Simulation summary

HISS predicts that the (11-20) surface plane of Zn2TlCsSb2 in #164 (4.5 Å slab) has a calculated lowest direct band-gap energy E_dir of 1.535 eV.
PBEsol predicts that ordered Ga0.2Al0.8N in #87 (remark: doubtful) has a m_h* (harmonic average over directions) of 0.583 m0.
SOGGA predicts that an antimony substitutional on platinum (next to 2 Cu and 10 Pt) in CuPt7 in #225 (sublattice concentration 1/28) (remark: doubtful: it includes the strain energy of another functional's geometry) has a substitution energy of -0.67 eV.
PBEsol gives ordered Hg2NI0.25Cl0.75 in #164 a speed of sound (shear waves, polycrystal) of 1.186 km/s and an elastic Debye temperature θ_D of 134.3 K.
r²SCAN gives the (100) surface plane of AlZr2Si2 in #71 (3.9 Å slab) a surface energy of 1.80 J m⁻².
HSE06 gives an indium substitutional on yttrium in monoclinic yttrium niobate (sublattice concentration 1/4) (remark: doubtful: it includes the strain energy of another functional's geometry) a substitution energy of 6.50 eV.
optPBE-vdW predicts that a neutral nickel-site vacancy in HfNi2Ge2 in #139 (25-atom supercell) has an average DOS within approximately ±0.4 eV of the Fermi level of 0.571 states/eV per atom.
r²SCAN gives the (010) surface plane of calcium zirconate in #63 (15.5 Å slab) a surface energy of 1.72 J m⁻².
HSE06 gives a boron substitutional on nitrogen in Y4CNSe2 in #10 (sublattice concentration 1/4) an average DOS within approximately ±0.4 eV of the Fermi level of 0.150 states/eV per atom.
r²SCAN gives the (101) surface plane of NiHf4Si in #124 (6.0 Å slab) an average DOS within approximately ±0.2 eV of the Fermi level of 0.964 states/eV per atom.
HSE12s gives a neutral Mg-on-Ba antisite in Ba2MgGa4Al3 in P-4m2 (30-atom cell) an average DOS within approximately ±0.4 eV of the Fermi level of 0.289 states/eV per atom.
rVV10 gives a sheet of AgCrO3F in C2/m (2 layers) a calculated lowest direct band-gap energy E_dir of 1.440 eV.
TASK gives Fr2NaFeCl6 in Fm-3m a maximum local spin moment of 4.147 μB.
r²SCAN predicts that the (311) surface of fcc Ir in Fm-3m (13.9 Å film) has an avg. NN distance r_NN of 2.642 Å, a slab thickness between the outermost nuclei of 12.37 Å and a minimum nearest-neighbour distance of 2.595 Å.
HSE06 gives a silicon substitutional on niobium (next to 5 Au and 9 Nb) in Au2Nb3 in #139 (dopant: Si, 3.7%) an average DOS within approximately ±0.4 eV of the Fermi level of 0.477 states/eV per atom.
HSE06 predicts that Ga2MoTa3C2 in #156 has an average DOS within approximately ±0.2 eV of the Fermi level of 0.321 states/eV per atom.